Calculations on PdSeBr (C2/m) with rev-vdW-DF2 yield an E_form of -0.41 eV per atom.

With SevenNet-l3i5 (machine-learned potential), we obtain for Sr₂ZnF₆ (I4/mmm) an E_form of -3.35 eV per atom.

Calculations on Mo₃Se₂Te₄ (P-6m2) with vdW-DF2 (remark: doubtful: it includes the strain energy of another functional's geometry) yield an E_form of -0.15 eV per atom.

With mBEEF, we obtain for C₁₆H₁₁ClO (P1) (remark: doubtful: it includes the strain energy of another functional's geometry) an E_form of -0.12 eV per atom.

Calculations on C10H10AuN2Se8 (P-1) with rev-vdW-DF2 (remark: doubtful: the cell isn't fully relaxed) yield an E_form of 0.16 eV per atom.

With DFT-r2SCAN, we obtain for Sr₃HfFe₂O₉ (P4/mmm) an E_form of -2.74 eV per atom.

With DFT-HSE06, we obtain for UAgSi (P6₃/mmc) (remark: doubtful: it includes the strain energy of another functional's geometry) an E_form of -0.18 eV per atom.

Calculations on Ag₂SiSe₂S (Cmc2₁) with DFT-PBEsol yield an E_form of -0.27 eV per atom.

Calculations on ScBiSeTe₂ (R-3m) with PET-OMat-S (machine-learned potential) (remark: doubtful: it includes the strain energy of another functional's geometry) yield an E_form of -0.79 eV per atom.

With DFT (LDA), we obtain for Ca₂ScBiO₆ (R-3) (remark: doubtful: it includes the strain energy of another functional's geometry) an E_form of -2.78 eV per atom.

Calculations on VW₂ (P2₁/m) with DFT-PBEsol yield an E_form of -0.06 eV per atom.

Calculations on BaZn₂P₂ (P-3m1) with PET-OMAD-S (machine-learned potential) yield an E_form of -0.66 eV per atom.

Calculations on MgCd₂S₂Se (I4mm) with DFT (LDA) (remark: doubtful: it includes the strain energy of another functional's geometry) yield an E_form of -0.89 eV per atom.

Calculations on RhPS (Pmn2₁) with RPA@r2SCAN yield an E_form of -0.81 eV per atom.

Calculations on ordered SnPb₃Se₃Te₀.₅S₀.₅ (Imm2) with optPBE-vdW (remark: doubtful: it includes the strain energy of another functional's geometry) yield an E_form of -0.54 eV per atom.

With DFT-PBEsol, we obtain for MoIrAu (P2₁/m) an E_form of 0.02 eV per atom.